According to rSCAN, SnGeSi4N8 (I-4) has a ΔH_f of -0.79 eV/atom. According to vdW-DF2, Hf2Sn3Se10 (C2/m) (remark: doubtful: it includes the strain energy of another functional's geometry) has a ΔH_f of -0.57 eV/atom. At the PET-OMat-S (machine-learned potential) level, AlCo3Sc2 (P63/mmc, no. 194) shows a lowest zone-center optical phonon frequency (negative if imaginary) of 97.70 1/cm. At the B3PW91 level, Ca2Si3O8 (C2/m, no. 12) (biaxially strained by -1% in the (001) plane) shows a lowest photon energy hν with α ≥ 10 μm⁻¹ of 8.191 eV, a reflectance at 589 nm of 6.712 %, an index of refraction at 589 nm of 1.699, an imaginary part of the refractive index at 589 nm of 0.000, an index of refraction at 193 nm of 1.852 and an imaginary part of the refractive index at 193 nm of 0.000.